First-principles data

Q: What does harmonic transition-state theory on optB88-vdW//rev-vdW-DF2 give for the decomposition of surface-bound N2H4 to surface-bound NH2NH and H on Ir(111) with 13.6 coadsorbed F atoms per nm² (A = 1.03 nm²) (remark: the same calculation in rev-vdW-DF2 missed its lab check on clean surfaces' barriers; any barrier to entering the layer is left out)?
A: The decadic logarithm of the reactive sticking coefficient at 300 °C in the absence of blocking by the layer is 0.0.

Q: What does transition-state theory on optB88-vdW//r2SCAN+rVV10 give for the reaction Mo(CO)6 → Mo(CO)5* + CO on H-terminated Si0.5Ge0.5(100)-(2×1) (one H per dimer atom) (1.22 nm² surface unit cell, gas-phase pressure of 10 Pa) (remark: not checked against measurements; one random arrangement of the alloy)?
A: The Arrhenius activation energy for product desorption into the gas phase at 250 °C is 0.16 eV and the log10 of the desorption rate constant of the gaseous product in s⁻¹ at 250 °C is 12.3.

Q: What does r2SCAN+rVV10 give for the reaction HfCl4 → HfCl3* + Cl* (dissociative adsorption) on bare TiN(100) (1.16 nm² cell) (remark: its electronic state is in doubt)?
A: The Bader charge of the reacting Ti atom at the transition state is 1.76 e, the Bader charge of the reacting N atom at the transition state is -1.92 e, the Bader charge of the reacting Hf atom at the transition state is 2.11 e and the Bader charge of the reacting Cl atom at the transition state is -0.73 e.

Q: What does DFT-LDA give for wurtzite AlN with Sc on 33.3% of the cation sites, with the dopants confined to every second basal plane (stress-free, Al32Sc16N48 cell)?
A: The clamped static relative permittivity perpendicular to the c axis is 9.96 and the static dielectric constant parallel to c at constant strain, ε_∥^S is 12.14.

Q: What does GGA-PBEsol give for Sn impurity at the Σ7 (21-30)[0001] symmetric tilt grain boundary in hexagonal close-packed Ru (0.61 nm² per solute atom) (remark: only its sign in r2SCAN was checked against measurements; the host has moments that may be an artifact)?
A: The Δ(2γ_int) per solute atom in the Rice-Wang model, solute in the as-cleaved position (negative = embrittling) is -0.75 eV.

Q: What does RPBE ΔSCF on r2SCAN+rVV10 geometries give for a C atom (bonded to O and W, and to Si of the surface) of intact adsorbed W(CO)6 on clean NiSi(010) slab (Miller indices referred to the Pnma cell with b shortest) (coverage 0.89 × 10¹⁴ cm⁻²) (remark: its lab check passed, but had no case like this; the thin slab distorts; the surface is metastable, as it has a lower form; a bond of the surface opens)?
A: The C 1s core-level binding energy (CLBE, Fermi-level reference, aligned to one measured peak) is 284.31 eV.

Q: What does r2SCAN+rVV10 give for (cyclopentadienyl)tris(dimethylamido)hafnium adsorbed on a full inhibitor layer of butylamine (bound by BuNH2 → C4H11N*; 1.7 per nm²), less one molecule per cell, on amorphous Si3N4 with 4.3 NH2 and 4.3 NH per nm² (1.16 nm² cell) (remark: not checked against measurements; one patch of a glass that a learned potential made; the slab has a lower form)?
A: The non-dissociative adsorption energy (negative if bound) is -1.17 eV.

Q: What does PBE0-D3(BJ) give for gaseous CdF2?
A: The molecular dipole is 0.01 D, the highest occupied molecular orbital (HOMO) energy is -10.13 eV, the calculated E_gap (HOMO-LUMO) is 7.75 eV, the ZPVE is 8.8 kJ mol⁻¹, the standard molar entropy at 298 K is 263 J/(mol K) and the harmonic frequency of the strongest IR band is 652 cm^-1.

Task: estimate the PBEsol on r2SCAN+rVV10 geometries result for a shorted metal-ferroelectric-metal structure of Pca2_1 Hf0.5Zr0.5O2(001) with W(110) as top and bottom electrodes (8 cation planes thick, ordered alloy, bcc W strained to fit the film, abrupt single-domain model, polarization counted from cubic fluorite, with 1/2 O removed for each outermost cation at its top interface, polarized away from the top interface) (remark: the same calculation in HSE06 missed its lab check).
Answer: electron SBH at the interface on the tail side of the polarization vector 1.37 eV, conduction-band offset from the electrode Fermi level (P toward the interface) 1.62 eV, Φ_p (P pointing away from the interface) 2.68 eV and hole SBH at the interface on the head side of the polarization vector 2.44 eV

Task: estimate the transition-state theory on HSE06-D3(BJ)//r2SCAN+rVV10 result for the reaction F* + aniline → NHPh* + HF on amorphous HfO2 with 6.7 F per nm² (1.19 nm² cell, gas at 10 Pa) (remark: r2SCAN+rVV10 missed its lab check on sticking probabilities; one patch of a glass that a learned potential made; the slab has a lower form).
Answer: log k_b (base 10, backward reaction, s⁻¹) at 250 °C 6.4 and lg of the reactive collision probability at the surface at 250 °C -10.9

Q: What does transition-state theory on r2SCAN-D4//PBE0-D3(BJ) give for the gas-phase reaction ZrEt4 + H2O → ZrEt3(OH) + C2H6 (remark: not checked against measurements; the reactants first form a complex; the barrier from the reactants' complex may be much higher)?
A: The log10(k′/s⁻¹), with k′ the pseudo-first-order rate constant at 100 Pa co-reactant and 200 °C is 4.3, the log10(k′/s⁻¹), with k′ the pseudo-first-order rate constant at 100 Pa co-reactant and 300 °C is 3.8 and the log10(k′/s⁻¹), with k′ the pseudo-first-order rate constant at 100 Pa co-reactant and 400 °C is 3.5.

Q: What does r²SCAN give for an O atom (bonded to 2 In and 1 Ga; 2.56 Å from the defect) at interstitial H (charge +1; as a hydroxyl; nearest metals In at 2.7 Å, In at 2.7 Å, In at 2.8 Å, In at 3.2 Å and Ga at 3.4 Å) in a-In–Ga–Zn–O with cation ratio In:Ga:Zn = 2:1:1 (remark: such values missed their lab check; a learned potential made the glass)?
A: The C_Q (e²qQ/h) of ¹⁷O is 5.05 MHz and the asymmetry parameter η of the electric field gradient tensor is 0.37.